First-principles data

Crystal; Theory; Remark; Result
Lu on Ga2AsSb(110); r2SCAN with HSE06 band edges; "this method failed a lab check: a barrier's change between two contacts on one III–V crystal; this method failed a lab check: a barrier's change between two nitrides or other such compounds on Si or Ge"; "ΦBn 0.04 eV; ΦBp 0.37 eV"
AlGaAs2(112) (P-4m2) [zincblende (110)]/Si3Ge(112) (P-4m2) [diamond structure (110)] heterostructure; hybrid DFT (HSE06); not checked against measurements; "Ev(AlGaAs2) - Ev(Si3Ge) -0.41 eV; Ec(AlGaAs2) - Ec(Si3Ge) 0.51 eV"
F-43m ZnSe(110) on P-4m2 AlGaAs2(100) [zincblende (110)]; hybrid DFT (HSE06); not checked against measurements; "Ev(ZnSe) - Ev(AlGaAs2) -0.90 eV; Ec(ZnSe) - Ec(AlGaAs2) -0.32 eV"
Ca4As2O(001) (I4/mmm) on top of NaCl(100) (Fm-3m); r2SCAN+rVV10; -; "work of separation W_sep 0.33 J m⁻²; shortest distance across the interface 2.97 Å; dipole-induced potential shift at the interface 0.27 eV"